Computed values

Ba2HfO4 (Pbam) by r2SCAN shifted to the HSE06 gap => RI (long-wavelength limit) 1.97, ion-clamped dielectric constant 3.90, real refractive index (589 nm) 2.01, long-wavelength birefringence 0.048, 589 nm birefringence 0.054, Abbe number Vd 39